Computed values

1. hafnium molybdate (HfMo2O8) in P-3m1, No. 164: MVS directionally averaged hole effective mass (harmonic mean) 4.293 m_e
2. AlRhF6 in R-3: PBEsol (remark: doubtful) directionally averaged hole effective mass (harmonic mean) 6.273 m_e
3. Ca2K2PAs in P4mm, No. 99: rMS-RPBEl (remark: doubtful) directionally averaged hole effective mass (harmonic mean) 3.042 m_e
4. Cs4AuCl3 in Pm-3m: N12-SX directionally averaged hole effective mass (harmonic mean) 0.555 m_e
5. TlKO in R-3m, No. 166: LDA directionally averaged hole effective mass (harmonic mean) 2.267 m_e, polycrystalline shear modulus in the Voigt-Reuss-Hill approximation 8.39 GPa, E_Hill 22.88 GPa, second-order elastic constant C11 47.86 GPa, second-order elastic constant C12 35.03 GPa
6. ZnHg2MgCd2S6 in Cm, No. 8: GAM directionally averaged hole effective mass (harmonic mean) 0.430 m_e, mixing energy relative to Cd2Hg3ZnS6 and Cd2Mg3ZnS6 in the Cm structure 1.380 meV atom⁻¹
7. YSbO4 in Cmmm: LDA directionally averaged hole effective mass (harmonic mean) 1.869 m_e, polycrystalline shear modulus in the Voigt-Reuss-Hill approximation 80.59 GPa, E_Hill 210.6 GPa, VRH Poisson's ratio 0.307, aggregate compressional wave velocity VP 6.971 km s⁻¹
8. Mg2Be2Se3S in Cm, No. 8: WC directionally averaged hole effective mass (harmonic mean) 0.498 m_e
9. NaNCO in R3m, No. 160, at a pressure of 2.5 GPa: r²SCAN directionally averaged hole effective mass (harmonic mean) 2.112 m_e
10. MgAs2 in Pna21, No. 33: PBEsol directionally averaged hole effective mass (harmonic mean) 0.799 m_e, polycrystalline shear modulus in the Voigt-Reuss-Hill approximation 16.34 GPa, E_Hill 43.74 GPa, VRH Poisson's ratio 0.338, aggregate compressional wave velocity VP 4.307 km s⁻¹
11. HfSnGe2O7 in C2, No. 5: optPBE-vdW directionally averaged hole effective mass (harmonic mean) 1.862 m_e
12. InNaCs2Br3Cl3 in Fmm2, No. 42: PBEsol (remark: doubtful) directionally averaged hole effective mass (harmonic mean) 1.154 m_e
13. Sn2Pb3SeTe4 in R3m, No. 160: r²SCAN directionally averaged hole effective mass (harmonic mean) 0.086 m_e
14. Ag2S3Mo3O16 in C2, No. 5: r²SCAN (remark: doubtful) directionally averaged hole effective mass (harmonic mean) 4.151 m_e
15. potassium azide (KN3) in P4/mmm, No. 123: MS0 directionally averaged hole effective mass (harmonic mean) 2.062 m_e
16. gallium arsenate (GaAsO4) in I41/amd, No. 141: MS0 (remark: doubtful) directionally averaged hole effective mass (harmonic mean) 2.196 m_e